crystal	system	functional	remark	ΔBE(Si 2p) vs. the interior average of defect-free 4H-SiC [eV]
4H-SiC substrate with its polar faces covered by nitrided SiO<sub>2</sub>	Si atom (bonded to 3 O at 1.61 to 1.63 Å and 1 Si at 2.36 Å; 1.4 Å from the defect's centre; 3.5 Å into the amorphous SiO2 from the interface at the C face (000-1) of 4H-SiC) at an O vacancy (charge 0; 3.4 Å into the amorphous SiO2 from the interface at the C face (000-1) of 4H-SiC) in a stack	r2SCAN ΔSCF on HSE06 geometries	atoms' shifts narrowly missed their lab check; one small model of the interface; the frozen core made Si's shifts 12% too large in test molecules; includes this model's interface dipole	1.73